Simulation summary

| Formula | Case | Functional | Remark | Result |
|---|---|---|---|---|
| clean C54-TiSi₂(001) | reaction Ru(C6H6)(chd) → Ru(C6H6)* + chd* (Ru(C6H6)(chd) = (benzene)(1,3-cyclohexadiene)ruthenium), supercell area 1.57 nm², p_gas = 10 Pa | transition-state theory on r2SCAN+rVV10 | this method missed its lab check on sticking probabilities; from a constrained structure, not a true saddle; other bonds change too; the adsorbed molecule has a nearly broken bond; the slab has a lower form; with estimated vibrations | log10(net TOF / s⁻¹) at 150 °C, without competing reactions 2.9; log10(net TOF / s⁻¹) at 250 °C, without competing reactions 4.1; log10(net TOF / s⁻¹) at 350 °C, without competing reactions 4.1; log10(net TOF / s⁻¹) at 450 °C, without competing reactions 4.1 |
| a-HfO₂ slab with 6.7 surface OH per nm² | reaction O-[C2H6ClSi]* + Hf(NMe2)4 → O-Hf(NMe2)3* + [C2H6ClSi]NMe2 (Hf(NMe2)4 = tetrakis(dimethylamido)hafnium) at a full inhibitor layer of dichlorodimethylsilane (bound by SiMe2Cl2 + H* → SiC2H6Cl* + HCl; 3.3 per nm²), supercell area 1.19 nm², p_gas = 10 Pa | transition-state theory on rev-vdW-DF2//r2SCAN+rVV10 | not checked against measurements; a higher saddle may lie on the way; an unconfirmed saddle; one patch of a glass that a learned potential made; other bonds change too; the separated products may be too high; with estimated vibrations | log10(net TOF / s⁻¹) at 150 °C, without competing reactions -18.5; log10(net TOF / s⁻¹) at 250 °C, without competing reactions -15.8; log10(net TOF / s⁻¹) at 350 °C, without competing reactions -13.9 |
| pristine Ru(0001) | reaction CoCp2 → Co(C5H5)* + C5H5* (CoCp2 = bis(cyclopentadienyl)cobalt) at a full inhibitor layer of butanethiol (bound by BuSH → C4H9S* + ½ H2; 5.7 per nm²), supercell area 1.57 nm², p_gas = 10 Pa | transition-state theory on r2SCAN+rVV10 | not checked against measurements; from a constrained structure, not a true saddle; the final products' energy is unknown; the inhibitors move aside, over an unknown barrier; with estimated vibrations | log10(net TOF / s⁻¹) at 150 °C, without competing reactions -51.1; log10(net TOF / s⁻¹) at 250 °C, without competing reactions -41.6; log10(net TOF / s⁻¹) at 350 °C, without competing reactions -35.1 |
| bare (100) face of TiN | reaction [CH3O]* + Ru(PhEt)(Et-chd) → [CH3O]Ru(PhEt)* + Et-chd (Ru(PhEt)(Et-chd) = (1-ethyl-1,4-cyclohexadiene)(ethylbenzene)ruthenium) at a full inhibitor layer of trimethoxy(propyl)silane (bound by Si(nPr)(OMe)3 → SiC5H13O2* + CH3O*; 1.7 per nm²), less one molecule per cell,, supercell area 1.78 nm², p_gas = 10 Pa | transition-state theory on optB88-vdW//r2SCAN+rVV10 | not checked against measurements; a spectator ligand has slipped on or left its metal; from a constrained structure, not a true saddle; the separated products may be too high; with estimated vibrations | log10(net TOF / s⁻¹) at 350 °C, without competing reactions -13.9 |
| pristine W(110) | reaction Hf(NMe2)4 → Hf(NMe2)3* + NMe2* (Hf(NMe2)4 = tetrakis(dimethylamido)hafnium) at a full inhibitor layer of acetone (bound by acetone → C3H5O* + ½ H2; 4.7 per nm²), supercell area 1.48 nm², p_gas = 10 Pa | transition-state theory on rev-vdW-DF2//r2SCAN+rVV10 | not checked against measurements; a structure isn't fully relaxed; from a constrained structure, not a true saddle; the final products' energy is unknown; with estimated vibrations | log10(net TOF / s⁻¹) at 150 °C, without competing reactions -41.9; log10(net TOF / s⁻¹) at 250 °C, without competing reactions -35.2; log10(net TOF / s⁻¹) at 350 °C, without competing reactions -30.7 |
| amorphous MoO3 with 4.1 OH per nm² (a model of molybdenum's native oxide), carrying the product of O-H* + MoO2(acac)2 → O-MoO2(acac)* + Hacac | reaction MoO2(acac)* + H2 → MoHO2* + Hacac, supercell area 1.46 nm², p_gas = 10 Pa | transition-state theory on ωB97M-V//r2SCAN+rVV10 | not checked against measurements; from a constrained structure, not a true saddle; one patch of a glass that a learned potential made; the precursor's own reaction is doubtful; with estimated vibrations | log10(net TOF / s⁻¹) at 150 °C, without competing reactions -16.3; log10(net TOF / s⁻¹) at 250 °C, without competing reactions -12.1; log10(net TOF / s⁻¹) at 350 °C, without competing reactions -9.5; log10(net TOF / s⁻¹) at 450 °C, without competing reactions -7.6 |
| a-SiO₂ slab with 4.1 surface OH per nm² | reaction O-H* + MoCl5 → O-MoCl4* + HCl at a full inhibitor layer of phenol (bound by phenol + OH* → C6H5O* + H2O; 4.1 per nm²), less one molecule per cell,, supercell area 1.45 nm², p_gas = 10 Pa | transition-state theory on optB88-vdW//r2SCAN+rVV10 | not checked against measurements; one patch of a glass that a learned potential made; the slab has a lower form; with estimated vibrations | log10(net TOF / s⁻¹) at 250 °C, without competing reactions -15.0; log10(net TOF / s⁻¹) at 400 °C, without competing reactions -11.8; log10(net TOF / s⁻¹) at 550 °C, without competing reactions -9.7 |
| pristine Cu(111) | reaction [C8H17O3P]H* + Hf(NMe2)4 → [C8H17O3P]Hf(NMe2)3* + HNMe2 (Hf(NMe2)4 = tetrakis(dimethylamido)hafnium) at a full inhibitor layer of octylphosphonic acid (bound by OctPO3H2 → PC8H18O3* + ½ H2; 5.4 per nm²), supercell area 1.48 nm², p_gas = 10 Pa | transition-state theory on r2SCAN+rVV10 | not checked against measurements; from a constrained structure, not a true saddle; the final products' energy is unknown; with estimated vibrations | log10(net TOF / s⁻¹) at 150 °C, without competing reactions -109.8; log10(net TOF / s⁻¹) at 250 °C, without competing reactions -89.9; log10(net TOF / s⁻¹) at 350 °C, without competing reactions -76.3 |